At the DFT (PBEsol) level, CaScZn4 intermetallic (Pmmm) (+2% biaxial (001) strain at constant perpendicular cell length) shows a lowest zone-centre optic mode frequency (negative when imaginary) of 84.69 1/cm. At the r²SCAN+D3(BJ) level, VSe2 (vanadium selenide) (R-3m) (in the unit cell of TaSe2) shows a lowest zone-centre optic mode frequency (negative when imaginary) of 108.3 1/cm.